InSBr [Pmn21] / DFT (r2SCAN) / crystallographic density Dx: 4.07 g/cc / energy relative to competing phases: 45 meV/atom / atomisation energy per atom: 3.07 eV atom⁻¹